Computed values

Compound & Space group & expt. & Theory & Result \\
\hline
C33Si31 & P3m1 & - & r2SCAN & D_calc 3.23 g cm⁻³; E_hull (compound itself excluded from the hull) 54 meV/atom; E_coh per atom 6.42 eV per atom \\
calcium metasilicate-walstromite & - & density 2.92 g/cm³ (wollastonite (triclinic), 293 K) & r2SCAN & D_calc 3.08 g cm⁻³; E_hull (compound itself excluded from the hull) 14 meV/atom; E_coh per atom 6.32 eV per atom \\
CS2Si2 & I-4m2 & - & rev-vdW-DF2 & D_calc 2.68 g cm⁻³; E_hull (compound itself excluded from the hull) 93 meV/atom \\
N3Sc3Zr & I-43m & - & r2SCAN & D_calc 4.77 g cm⁻³; E_hull (compound itself excluded from the hull) 50 meV/atom; E_coh per atom 6.41 eV per atom; D(E_F) 0.35 per eV per atom \\
AgCuO3 & Cc & - & r2SCAN & D_calc 6.55 g cm⁻³; E_hull (compound itself excluded from the hull) 121 meV/atom; E_coh per atom 3.35 eV per atom \\
YScZrB6 & P6mm & - & r2SCAN & D_calc 4.96 g cm⁻³; E_hull (compound itself excluded from the hull) 13 meV/atom; D(E_F) 0.25 per eV per atom \\
In4S3Se2 & C2/m & - & r2SCAN+rVV10 & D_calc 5.70 g cm⁻³; E_hull (compound itself excluded from the hull) 65 meV/atom; E_coh per atom 3.46 eV per atom; D(E_F) 0.24 per eV per atom \\
HNi4Ti & Cmmm & - & r2SCAN & D_calc 8.10 g cm⁻³; E_hull (compound itself excluded from the hull) 25 meV/atom; E_coh per atom 4.56 eV per atom; D(E_F) 0.31 per eV per atom \\
CaHfN3Zr & P3m1 & - & r2SCAN & D_calc 7.70 g cm⁻³; E_hull (compound itself excluded from the hull) 12 meV/atom; E_coh per atom 6.60 eV per atom; D(E_F) 0.18 per eV per atom \\
AgCuSnTe3 & P21/m & - & r2SCAN+rVV10 & D_calc 7.15 g cm⁻³; E_hull (compound itself excluded from the hull) 84 meV/atom; E_coh per atom 3.13 eV per atom; D(E_F) 0.46 per eV per atom \\
TaTe6TlW2 & P-62m & - & r2SCAN+rVV10 & D_calc 8.45 g cm⁻³; E_hull (compound itself excluded from the hull) 68 meV/atom; E_coh per atom 4.42 eV per atom \\
AcKS2 & P4/mmm & - & r2SCAN+rVV10 & D_calc 5.16 g cm⁻³; E_hull (compound itself excluded from the hull) 206 meV/atom; E_coh per atom 4.71 eV per atom \\
AgAuNa4 & P4/mcc & - & r2SCAN+rVV10 & D_calc 4.36 g cm⁻³; E_hull (compound itself excluded from the hull) 21 meV/atom; E_coh per atom 2.02 eV per atom; D(E_F) 0.33 per eV per atom \\
KTaSb2O6 & Pc & - & r2SCAN & D_calc 5.35 g cm⁻³; E_hull (compound itself excluded from the hull) 129 meV/atom; E_coh per atom 5.13 eV per atom \\
Al9N7O3 & R3m & Al9N7O3 (27R, R-3m): density 3.26 g/cm³ (calculated from lattice parameters) & r2SCAN & D_calc 3.39 g cm⁻³; E_hull (compound itself excluded from the hull) 76 meV/atom; E_coh per atom 5.91 eV per atom \\
Li3Ge & P63/mcm & - & r2SCAN & D_calc 2.31 g cm⁻³; E_hull (compound itself excluded from the hull) 166 meV/atom; E_coh per atom 2.37 eV per atom; D(E_F) 0.18 per eV per atom \\
Pt5Hf4GeS20 & C2/m & - & r2SCAN+rVV10 & D_calc 6.37 g cm⁻³; E_coh per atom 5.06 eV per atom \\
rhombohedral lanthanum gallate & R-3c & LaGaO3 (perovskite, Pnma): density 7.208 g/cm³ (from unit-cell volume) & r2SCAN & D_calc 7.23 g cm⁻³; E_hull (compound itself excluded from the hull) -15 meV/atom; E_coh per atom 6.02 eV per atom \\
Fe15Si9Ti4V4 & F-43m & - & r2SCAN & D_calc 6.73 g cm⁻³; E_hull (compound itself excluded from the hull) 91 meV/atom; E_coh per atom 5.03 eV per atom; D(E_F) 0.34 per eV per atom \\
Sc3O4 & Cmcm & - & PBEsol & D_calc 4.34 g cm⁻³; E_hull (compound itself excluded from the hull) 32 meV/atom; D(E_F) 0.26 per eV per atom \\
AlB2O6Sc & R-3 & - & r2SCAN & D_calc 3.53 g cm⁻³; E_hull (compound itself excluded from the hull) 2 meV/atom; E_coh per atom 6.82 eV per atom \\
NiPtS2 & Pmna & - & r2SCAN+rVV10 & D_calc 7.80 g cm⁻³; E_hull (compound itself excluded from the hull) 36 meV/atom; E_coh per atom 4.77 eV per atom \\
LiZnTiVN4 & I-4 & - & r2SCAN & D_calc 4.10 g cm⁻³; E_hull (compound itself excluded from the hull) 57 meV/atom; E_coh per atom 4.97 eV per atom \\
MgNi3B2 & P6/mmm & - & r2SCAN & D_calc 6.08 g cm⁻³; E_hull (compound itself excluded from the hull) 87 meV/atom; E_coh per atom 4.98 eV per atom; D(E_F) 0.41 per eV per atom \\
Be3TeSe2 & P31 & - & r2SCAN+rVV10 & D_calc 4.61 g cm⁻³; E_hull (compound itself excluded from the hull) 29 meV/atom; E_coh per atom 4.01 eV per atom \\
ordered KTa0.5Nb0.5O2 & P-6m2 & - & r2SCAN & D_calc 6.87 g cm⁻³; E_hull (compound itself excluded from the hull) 121 meV/atom; E_coh per atom 5.72 eV per atom \\
H4HfMg & R-3m & - & r2SCAN & D_calc 5.90 g cm⁻³; E_hull (compound itself excluded from the hull) 33 meV/atom; E_coh per atom 3.31 eV per atom; D(E_F) 0.08 per eV per atom \\
Cu2La2O5 & Pnma & - & r2SCAN+U & D_calc 6.95 g cm⁻³; E_hull (compound itself excluded from the hull) 23 meV/atom \\
In3Mo2S4Sn2 & R-3m & - & r2SCAN+rVV10 & D_calc 6.25 g cm⁻³; E_hull (compound itself excluded from the hull) 37 meV/atom; E_coh per atom 4.07 eV per atom; D(E_F) 0.27 per eV per atom \\
spinel CdLu2S4 & - & density 5.85 g/cm³ (spinel) & r2SCAN+rVV10 & D_calc 5.87 g cm⁻³; E_hull (compound itself excluded from the hull) -24 meV/atom; E_coh per atom 5.18 eV per atom \\
CORe3 & P-3m1 & - & r2SCAN & D_calc 16.32 g cm⁻³; E_hull (compound itself excluded from the hull) 95 meV/atom; E_coh per atom 7.07 eV per atom; D(E_F) 0.29 per eV per atom \\
BaIn2KNb4O12 & R-3m & - & r2SCAN & D_calc 6.07 g cm⁻³; E_hull (compound itself excluded from the hull) 116 meV/atom; E_coh per atom 5.95 eV per atom; D(E_F) 0.17 per eV per atom \\